Calculated properties

the gas-phase ligand exchange Ti(CH3CH(CH3)O)4 + Al(CH3)3 → Ti(CH3CH(CH3)O)3(CH3) + Al(CH3CH(CH3)O)(CH3)2 / collision-limit rate theory on r²SCAN-D4//ωB97X-D3(BJ) (remark: not checked against measurements; no saddle was found, and the real rate may be far lower; the pair may be trapped as a complex) / upper bound on log10(k_∞/cm³ molecule⁻¹ s⁻¹) at 100 °C -10.5 / upper bound on log10(k_∞/cm³ molecule⁻¹ s⁻¹) at 200 °C -10.1 / upper bound on log10(k_∞/cm³ molecule⁻¹ s⁻¹) at 300 °C -9.8 / upper bound on log10(k_∞/cm³ molecule⁻¹ s⁻¹) at 400 °C -9.7
Sc(OH)Cl2 + H2O → Sc(OH)2Cl + HCl (gas-phase protonolysis) / collision-limit rate theory on ωB97M-V//ωB97X-D3(BJ) (remark: this method missed its lab check on rates; no saddle was found, and the real rate may be far lower; the pair may be trapped as a complex) / upper bound on log10(k_∞/cm³ molecule⁻¹ s⁻¹) at 100 °C -14.0 / upper bound on log10(k_∞/cm³ molecule⁻¹ s⁻¹) at 200 °C -12.9 / upper bound on log10(k_∞/cm³ molecule⁻¹ s⁻¹) at 300 °C -12.2 / upper bound on log10(k_∞/cm³ molecule⁻¹ s⁻¹) at 400 °C -11.7
gas-phase reaction between RuCl4 and SiH2 yielding the insertion product Ru(SiH2Cl)Cl3 / collision theory for hard spheres 5 Å across (remark: not checked against measurements; no saddle was found, and the real rate may be far lower; one step's saddle wasn't found in DFT; needs a change of spin, so may be far slower; may be far slower at low pressure) / log10 of the upper limit to the high-pressure rate constant (cm³ molecule⁻¹ s⁻¹) for the triplet pathway at 100 °C -9.4 / log10 of the upper limit to the high-pressure rate constant (cm³ molecule⁻¹ s⁻¹) for the triplet pathway at 200 °C -9.3 / log10 of the upper limit to the high-pressure rate constant (cm³ molecule⁻¹ s⁻¹) for the triplet pathway at 300 °C -9.3 / log10 of the upper limit to the high-pressure rate constant (cm³ molecule⁻¹ s⁻¹) for the triplet pathway at 400 °C -9.2
gas-phase Ir(Me-amd)(CO)2 + CH3OH → Ir(CH3O)(CO)2 + HMe-amd, HMe-amd: N,N'-dimethylacetamidine, Me-amd: N,N'-dimethylacetamidinate / collision-limit rate theory on PBE0-D3(BJ)//ωB97X-D3(BJ) (remark: the same calculation in ωB97M-V missed its lab check on rates; no saddle was found, and the real rate may be far lower) / upper bound on log10(k_∞/cm³ molecule⁻¹ s⁻¹) at 100 °C -25.7 / upper bound on log10(k_∞/cm³ molecule⁻¹ s⁻¹) at 200 °C -21.9 / upper bound on log10(k_∞/cm³ molecule⁻¹ s⁻¹) at 300 °C -19.3 / upper bound on log10(k_∞/cm³ molecule⁻¹ s⁻¹) at 400 °C -17.5
gas-phase protolysis Ti(N(CH3)2)2Cl2 + HCOOH → Ti(N(CH3)2)(HCOO)Cl2 + HN(CH3)2 / collision theory for hard spheres 5 Å across (remark: not checked against measurements; no saddle was found, and the real rate may be far lower) / upper bound on log10(k_∞/cm³ molecule⁻¹ s⁻¹) at 100 °C -9.4 / upper bound on log10(k_∞/cm³ molecule⁻¹ s⁻¹) at 200 °C -9.4 / upper bound on log10(k_∞/cm³ molecule⁻¹ s⁻¹) at 300 °C -9.4 / upper bound on log10(k_∞/cm³ molecule⁻¹ s⁻¹) at 400 °C -9.3
gas-phase abstraction Si(CH3)3(N(CH3)2) + Br → Si(CH2)(CH3)2(N(CH3)2) + HBr / collision-limit rate theory on CCSD(T)//ωB97X-D3(BJ) (remark: this method's rates of abstraction were about tenfold off measurements; no saddle was found, and the real rate may be far lower) / upper bound on log10(k_∞/cm³ molecule⁻¹ s⁻¹) at 100 °C -15.7 / upper bound on log10(k_∞/cm³ molecule⁻¹ s⁻¹) at 200 °C -14.0 / upper bound on log10(k_∞/cm³ molecule⁻¹ s⁻¹) at 300 °C -12.9 / upper bound on log10(k_∞/cm³ molecule⁻¹ s⁻¹) at 400 °C -12.1
gas-phase reaction between Ta(CH3)3Cl2 and SiF2 yielding the insertion product Ta(SiClF2)(CH3)3Cl / collision-limit rate theory on CCSD(T)//ωB97X-D3(BJ) (remark: the same calculation in ωB97M-V missed its lab check on rates; no saddle was found, and the real rate may be far lower; may be far slower at low pressure) / upper bound on log10(k_∞/cm³ molecule⁻¹ s⁻¹) at 100 °C -9.5 / upper bound on log10(k_∞/cm³ molecule⁻¹ s⁻¹) at 200 °C -9.5 / upper bound on log10(k_∞/cm³ molecule⁻¹ s⁻¹) at 300 °C -9.5 / upper bound on log10(k_∞/cm³ molecule⁻¹ s⁻¹) at 400 °C -9.7
vapor-phase conversion of CoCl2 and Zn(C2H5)2 into Co(C2H5)Cl and Zn(C2H5)Cl by exchange of ligands / collision-limit rate theory on PW6B95-D3(BJ)//ωB97X-D3(BJ) (remark: not checked against measurements; no saddle was found, and the real rate may be far lower; the pair may be trapped as a complex) / upper bound on log10(k_∞/cm³ molecule⁻¹ s⁻¹) at 100 °C -9.6 / upper bound on log10(k_∞/cm³ molecule⁻¹ s⁻¹) at 200 °C -9.6 / upper bound on log10(k_∞/cm³ molecule⁻¹ s⁻¹) at 300 °C -9.5 / upper bound on log10(k_∞/cm³ molecule⁻¹ s⁻¹) at 400 °C -9.5
vapor-phase conversion of ScH2Cl and BH3 into ScH3 and BH2Cl by exchange of ligands / collision-limit rate theory on ωB97M-V//ωB97X-D3(BJ) (remark: not checked against measurements; no saddle was found, and the real rate may be far lower; the pair may be trapped as a complex) / upper bound on log10(k_∞/cm³ molecule⁻¹ s⁻¹) at 100 °C -27.5 / upper bound on log10(k_∞/cm³ molecule⁻¹ s⁻¹) at 200 °C -23.6 / upper bound on log10(k_∞/cm³ molecule⁻¹ s⁻¹) at 300 °C -21.1 / upper bound on log10(k_∞/cm³ molecule⁻¹ s⁻¹) at 400 °C -19.3
protolysis NiCl2 + (CH3)2NNH2 → Ni(CH3N(CH3)NH)Cl + HCl (gas phase) / collision-limit rate theory on r²SCAN-D4//ωB97X-D3(BJ) (remark: the same calculation in ωB97M-V missed its lab check on rates; no saddle was found, and the real rate may be far lower; a ground state's spin is unsure; the pair may be trapped as a complex) / upper bound on log10(k_∞/cm³ molecule⁻¹ s⁻¹) at 100 °C -13.4 / upper bound on log10(k_∞/cm³ molecule⁻¹ s⁻¹) at 200 °C -12.5 / upper bound on log10(k_∞/cm³ molecule⁻¹ s⁻¹) at 300 °C -11.9 / upper bound on log10(k_∞/cm³ molecule⁻¹ s⁻¹) at 400 °C -11.5
vapor-phase conversion of NiCl2 and In(CH3)3 into Ni(CH3)Cl and In(CH3)2Cl by exchange of ligands / collision-limit rate theory on PW6B95-D3(BJ)//ωB97X-D3(BJ) (remark: not checked against measurements; no saddle was found, and the real rate may be far lower; the pair may be trapped as a complex) / upper bound on log10(k_∞/cm³ molecule⁻¹ s⁻¹) at 100 °C -9.6 / upper bound on log10(k_∞/cm³ molecule⁻¹ s⁻¹) at 200 °C -9.5 / upper bound on log10(k_∞/cm³ molecule⁻¹ s⁻¹) at 300 °C -9.5 / upper bound on log10(k_∞/cm³ molecule⁻¹ s⁻¹) at 400 °C -9.5
Hf(OH)F3 + H2O → Hf(OH)2F2 + HF (gas-phase protonolysis) / collision-limit rate theory on PW6B95-D3(BJ)//ωB97X-D3(BJ) (remark: the same calculation in ωB97M-V missed its lab check on rates; no saddle was found, and the real rate may be far lower) / upper bound on log10(k_∞/cm³ molecule⁻¹ s⁻¹) at 100 °C -15.4 / upper bound on log10(k_∞/cm³ molecule⁻¹ s⁻¹) at 200 °C -14.0 / upper bound on log10(k_∞/cm³ molecule⁻¹ s⁻¹) at 300 °C -13.0 / upper bound on log10(k_∞/cm³ molecule⁻¹ s⁻¹) at 400 °C -12.3
vapor-phase conversion of TiHCl3 and AlH3 into TiH2Cl2 and AlH2Cl by exchange of ligands / collision-limit rate theory on CCSD(T)//ωB97X-D3(BJ) (remark: not checked against measurements; no saddle was found, and the real rate may be far lower) / upper bound on log10(k_∞/cm³ molecule⁻¹ s⁻¹) at 100 °C -13.8 / upper bound on log10(k_∞/cm³ molecule⁻¹ s⁻¹) at 200 °C -12.6 / upper bound on log10(k_∞/cm³ molecule⁻¹ s⁻¹) at 300 °C -11.8 / upper bound on log10(k_∞/cm³ molecule⁻¹ s⁻¹) at 400 °C -11.2
RhClF2 + HF → RhF3 + HCl (gas-phase protonolysis) / collision-limit rate theory on CCSD(T)//ωB97X-D3(BJ) (remark: the same calculation in ωB97M-V missed its lab check on rates; no saddle was found, and the real rate may be far lower) / upper bound on log10(k_∞/cm³ molecule⁻¹ s⁻¹) at 100 °C -21.8 / upper bound on log10(k_∞/cm³ molecule⁻¹ s⁻¹) at 200 °C -19.1 / upper bound on log10(k_∞/cm³ molecule⁻¹ s⁻¹) at 300 °C -17.3 / upper bound on log10(k_∞/cm³ molecule⁻¹ s⁻¹) at 400 °C -16.1
vapor-phase conversion of AlF3 and GeH4 into AlHF2 and GeH3F by exchange of ligands / collision-limit rate theory on r²SCAN-D4//ωB97X-D3(BJ) (remark: not checked against measurements; no saddle was found, and the real rate may be far lower) / upper bound on log10(k_∞/cm³ molecule⁻¹ s⁻¹) at 100 °C -24.4 / upper bound on log10(k_∞/cm³ molecule⁻¹ s⁻¹) at 200 °C -20.9 / upper bound on log10(k_∞/cm³ molecule⁻¹ s⁻¹) at 300 °C -18.7 / upper bound on log10(k_∞/cm³ molecule⁻¹ s⁻¹) at 400 °C -17.1
gas-phase protolysis NiH(tmeda)Cl + H2 → NiH2(tmeda) + HCl, tmeda: tetramethylethylenediamine / collision-limit rate theory on ωB97M-V//ωB97X-D3(BJ) (remark: this method missed its lab check on rates; no saddle was found, and the real rate may be far lower; a ground state's spin is unsure; needs a change of spin, so may be far slower) / log10 of the upper limit to the high-pressure rate constant (cm³ molecule⁻¹ s⁻¹) for the triplet pathway at 100 °C -28.1 / log10 of the upper limit to the high-pressure rate constant (cm³ molecule⁻¹ s⁻¹) for the triplet pathway at 200 °C -24.1 / log10 of the upper limit to the high-pressure rate constant (cm³ molecule⁻¹ s⁻¹) for the triplet pathway at 300 °C -21.4 / log10 of the upper limit to the high-pressure rate constant (cm³ molecule⁻¹ s⁻¹) for the triplet pathway at 400 °C -19.6
the gas-phase ligand exchange Zr(N(CH3)2)4 + Zn(C2H5)2 → Zr(N(CH3)2)3(C2H5) + Zn(N(CH3)2)(C2H5) / collision-limit rate theory on ωB97M-V//ωB97X-D3(BJ) (remark: not checked against measurements; no saddle was found, and the real rate may be far lower) / upper bound on log10(k_∞/cm³ molecule⁻¹ s⁻¹) at 100 °C -18.9 / upper bound on log10(k_∞/cm³ molecule⁻¹ s⁻¹) at 200 °C -16.7 / upper bound on log10(k_∞/cm³ molecule⁻¹ s⁻¹) at 300 °C -15.2 / upper bound on log10(k_∞/cm³ molecule⁻¹ s⁻¹) at 400 °C -14.2
vapor-phase conversion of MoH2Cl3 and BH3 into MoH3Cl2 and BH2Cl by exchange of ligands / collision-limit rate theory on PBE0-D3(BJ)//ωB97X-D3(BJ) (remark: not checked against measurements; no saddle was found, and the real rate may be far lower; the pair may lose H2 instead) / upper bound on log10(k_∞/cm³ molecule⁻¹ s⁻¹) at 100 °C -9.6 / upper bound on log10(k_∞/cm³ molecule⁻¹ s⁻¹) at 200 °C -9.5 / upper bound on log10(k_∞/cm³ molecule⁻¹ s⁻¹) at 300 °C -9.4 / upper bound on log10(k_∞/cm³ molecule⁻¹ s⁻¹) at 400 °C -9.4
vapor-phase conversion of ZrH2Cl2 and BH3 into ZrH3Cl and BH2Cl by exchange of ligands / collision-limit rate theory on ωB97M-V//ωB97X-D3(BJ) (remark: not checked against measurements; no saddle was found, and the real rate may be far lower; the pair may be trapped as a complex) / upper bound on log10(k_∞/cm³ molecule⁻¹ s⁻¹) at 100 °C -25.4 / upper bound on log10(k_∞/cm³ molecule⁻¹ s⁻¹) at 200 °C -21.8 / upper bound on log10(k_∞/cm³ molecule⁻¹ s⁻¹) at 300 °C -19.5 / upper bound on log10(k_∞/cm³ molecule⁻¹ s⁻¹) at 400 °C -17.9
Zr(OH)2F2 + H2O → Zr(OH)3F + HF (gas-phase protonolysis) / collision-limit rate theory on r²SCAN-D4//ωB97X-D3(BJ) (remark: the same calculation in ωB97M-V missed its lab check on rates; no saddle was found, and the real rate may be far lower) / upper bound on log10(k_∞/cm³ molecule⁻¹ s⁻¹) at 100 °C -17.0 / upper bound on log10(k_∞/cm³ molecule⁻¹ s⁻¹) at 200 °C -15.2 / upper bound on log10(k_∞/cm³ molecule⁻¹ s⁻¹) at 300 °C -14.1 / upper bound on log10(k_∞/cm³ molecule⁻¹ s⁻¹) at 400 °C -13.3
vapor-phase conversion of WH2Cl4 and BH3 into WH3Cl3 and BH2Cl by exchange of ligands / collision theory for hard spheres 5 Å across (remark: not checked against measurements; no saddle was found, and the real rate may be far lower) / upper bound on log10(k_∞/cm³ molecule⁻¹ s⁻¹) at 100 °C -9.2 / upper bound on log10(k_∞/cm³ molecule⁻¹ s⁻¹) at 200 °C -9.2 / upper bound on log10(k_∞/cm³ molecule⁻¹ s⁻¹) at 300 °C -9.1 / upper bound on log10(k_∞/cm³ molecule⁻¹ s⁻¹) at 400 °C -9.1
SnCl2 + H2O2 → Sn(OOH)Cl + HCl (gas-phase protonolysis) / collision-limit rate theory on r²SCAN-D4//ωB97X-D3(BJ) (remark: the same calculation in ωB97M-V missed its lab check on rates; no saddle was found, and the real rate may be far lower; a second search found a slower path, over a saddle) / upper bound on log10(k_∞/cm³ molecule⁻¹ s⁻¹) at 100 °C -16.1 / upper bound on log10(k_∞/cm³ molecule⁻¹ s⁻¹) at 200 °C -14.8 / upper bound on log10(k_∞/cm³ molecule⁻¹ s⁻¹) at 300 °C -13.9 / upper bound on log10(k_∞/cm³ molecule⁻¹ s⁻¹) at 400 °C -13.3
vapor-phase conversion of SnCl2 and In(CH3)3 into Sn(CH3)Cl and In(CH3)2Cl by exchange of ligands / collision-limit rate theory on PBE0-D3(BJ)//ωB97X-D3(BJ) (remark: not checked against measurements; no saddle was found, and the real rate may be far lower) / upper bound on log10(k_∞/cm³ molecule⁻¹ s⁻¹) at 100 °C -9.7 / upper bound on log10(k_∞/cm³ molecule⁻¹ s⁻¹) at 200 °C -9.7 / upper bound on log10(k_∞/cm³ molecule⁻¹ s⁻¹) at 300 °C -9.7 / upper bound on log10(k_∞/cm³ molecule⁻¹ s⁻¹) at 400 °C -9.6
Sc(OH)Br2 + H2O → Sc(OH)2Br + HBr (gas-phase protonolysis) / collision-limit rate theory on PBE0-D3(BJ)//ωB97X-D3(BJ) (remark: the same calculation in ωB97M-V missed its lab check on rates; no saddle was found, and the real rate may be far lower; the pair may be trapped as a complex) / upper bound on log10(k_∞/cm³ molecule⁻¹ s⁻¹) at 100 °C -15.1 / upper bound on log10(k_∞/cm³ molecule⁻¹ s⁻¹) at 200 °C -13.8 / upper bound on log10(k_∞/cm³ molecule⁻¹ s⁻¹) at 300 °C -12.9 / upper bound on log10(k_∞/cm³ molecule⁻¹ s⁻¹) at 400 °C -12.2